First-principles data

Formula & Space group & Functional & Largest spin moment on one atom [μB] \\
\hline
CsMoMn3O9 & P-6c2 & r2SCAN & 3.180 \\